Simulation summary

formula & case & theory & remark & Zn 2p core-level shift (CLS) from the mean Zn binding energy in the pristine film [eV] \\
\hline
a-InGaZnO4 obtained at a quenching rate of 3 K ps⁻¹ & Zn atom (neighbours O at 1.87, 1.89 and 1.97 Å; nearest metal Ga at 2.95 Å; 2.3 Å from the defect) at an O vacancy (charge +2; the missing O was bonded to 1 In, 1 Ga and 1 Zn; nearest metals Zn at 2.3 Å, Zn at 2.8 Å, Ga at 3.0 Å, Ga at 3.0 Å and In at 3.2 Å) & LAK ΔSCF on r2SCAN geometries & not checked against measurements; a learned potential made the glass; without the cell's charged background, about 0.2 eV higher per unit of positive charge & 1.20 \\